Computed values

Calculations on the (11-20) CdPbSTe surface (space group R3m, rhombohedral) (4.3 Å thick layer) with RPBE yield a calculated smallest direct gap of 2.339 eV. Calculations on PbSn2Sr (space group P4/mmm, tetragonal) with GGA-PBEsol (remark: doubtful: it includes the strain energy of another functional's geometry) yield an energy of formation of -0.42 eV per atom. Calculations on the (11-20) Gd2O2Se surface (space group P-3m1, trigonal) (5.8 Å thick layer) with MACE-MPA-0+D3(BJ) (machine-learned potential) yield a surface energy of 1.49 J/m². Calculations on the (110) Fe2TaSc surface (space group Fm-3m, cubic) (8.6 Å thick layer) with GGA-PBEsol (remark: doubtful) yield a work function of 4.26 eV.